DFT results

1. (100) AlBAs2 surface (P-4m2), film thickness 5.5 Å: r2SCAN+D3(BJ)-ATM (remark: doubtful) work function 5.13 eV
2. (001) RuPt2 surface (I4/mmm), film thickness 5.8 Å: r2SCAN+SOC work function 5.47 eV
3. VW2Cr3 (P4/mmm), (101) surface, 11.2 Å film: r2SCAN+rVV10 work function 4.08 eV
4. TiPt3, (100)-cut slab, thickness ≈ 8 Å, Ir substituted for the outermost Pt: v2-sregTM work function 4.80 eV
5. (010) In2AlN2P surface (Imm2), film thickness 10.0 Å: DFT-LDA work function 4.09 eV
6. (001) Sc4FeGa surface (C2/c), film thickness 10.6 Å: DFT (PBEsol) work function 3.29 eV
7. Mn4FePtNi4 (P4mm), (110) surface, 8.2 Å film: DFT (PBEsol) work function 4.76 eV
8. YScAuAg, (110)-cut slab, with a thickness of about 10 Å: MS0 work function 3.41 eV
9. (110) NbRhAu surface (I4mm), film thickness 4.7 Å: WC work function 4.93 eV
10. (0001) La2Pd6Al surface (R-3m), film thickness 11.6 Å: DFT (r2SCAN) work function 4.13 eV
11. TaW3, (010)-cut slab, parent-cubic {110} orientation, thickness of about 9 Å, with replacement of the outermost tantalum by molybdenum: DFT (PBEsol) work function 4.81 eV
12. ZnIn2S4, Cd incorporated on the In sublattice (4-fold site) in a sheet, 1 of 8 replaced: hybrid DFT (HSE06) (remark: doubtful) work function 6.16 eV